First-principles data

r2SCAN predicts that TiCo₇ [P6̄m2] (-0.75% isotropic strain within the (0001) plane) (remark: doubtful) has a density of states N(E) averaged over approximately E_F ± 0.2 eV of 0.911 states/eV per atom, a DOS spin polarization near E_F of -70.09 %, a maximum local spin moment of 1.850 Bohr magnetons, an E(ε) − E(0) of 1.770 meV/atom and a mean in-plane stress σ_∥ (positive = tensile) of -3.150 GPa.

HSE06 predicts that MnFe [P6̄m2] (P6̄m2 chemical order, 56% hetero-pairs) has a density of states N(E) averaged over approximately E_F ± 0.2 eV of 0.693 states/eV per atom.

HSE06 predicts that Y3Ru2Zn4 [C2/m] (+3% biaxial strain in the (001) plane) has a density of states N(E) averaged over approximately E_F ± 0.2 eV of 0.483 states/eV per atom, an E(ε) − E(0) of 11.43 meV/atom and a mean in-plane stress σ_∥ (positive = tensile) of 3.063 GPa.

LDA predicts that IrNiSi₄ [R3̄m] has a density of states N(E) averaged over approximately E_F ± 0.2 eV of 0.229 states/eV per atom.

PBEsol+SOC gives TiIrCoCu [F4̄3m] a density of states N(E) averaged over approximately E_F ± 0.2 eV of 1.137 states/eV per atom, a maximum local spin moment of 0.630 Bohr magnetons and a magnitude of the largest atomic orbital magnetic moment of 0.046 Bohr magnetons.

LDA predicts that CSi3 [P-4m2] has a density of states N(E) averaged over approximately E_F ± 0.2 eV of 0.060 states/eV per atom.

r2SCAN predicts that Hf₂TaS₅Te [P3m1] (+1.6% biaxial strain in (0001), no Poisson relaxation) has a density of states N(E) averaged over approximately E_F ± 0.2 eV of 0.359 states/eV per atom.

vdW-DF-cx gives AuAgBr5 [C2/m] (+0.8% biaxial strain in the (100) plane) a density of states N(E) averaged over approximately E_F ± 0.2 eV of 0.507 states/eV per atom.

WC predicts that Rh₈Ni [I4/mmm] has a density of states N(E) averaged over approximately E_F ± 0.2 eV of 1.528 states/eV per atom.

optB88-vdW gives Lu3CP [Cmcm] (on the lattice of Sc3CP) a density of states N(E) averaged over approximately E_F ± 0.2 eV of 0.698 states/eV per atom.

HSE06 gives YPd₆Sb [P4/mmm] (uniaxial [001] strain of +2.4%) a density of states N(E) averaged over approximately E_F ± 0.2 eV of 0.341 states/eV per atom.

r2SCAN gives V₃CuN [Pm3̄m] (fixed Co₃CuN cell) a density of states N(E) averaged over approximately E_F ± 0.2 eV of 0.813 states/eV per atom, an arithmetic mean of the Voigt and Reuss shear moduli of 123.7 GPa, a VRH-averaged elastic modulus E of 334.3 GPa, a c11 of 603.4 GPa, a c12 of 259.9 GPa and a c44 of 99.06 GPa.

OFR2 predicts that SbInPAs [R3m] has a density of states N(E) averaged over approximately E_F ± 0.2 eV of 0.143 states/eV per atom.

LDA predicts that molybdenum(IV) oxybromide [C2/m] (+3.6% biaxial strain in (100), no Poisson relaxation) has a density of states N(E) averaged over approximately E_F ± 0.2 eV of 0.417 states/eV per atom, an E(ε) − E(0) of 47.39 meV/atom and a mean in-plane stress σ_∥ (positive = tensile) of 9.381 GPa.

HSE06 gives Ta3Nb2C5 [Immm] (+2.25% biaxial strain in the (010) plane, other dimensions held) a density of states N(E) averaged over approximately E_F ± 0.2 eV of 0.299 states/eV per atom.

r2SCAN gives Ag7Cu [P4/mmm] (+2% biaxial strain in the (110) plane, other dimensions held) a density of states N(E) averaged over approximately E_F ± 0.2 eV of 0.274 states/eV per atom, an E(ε) − E(0) of 8.667 meV/atom and a mean in-plane stress σ_∥ (positive = tensile) of 3.984 GPa.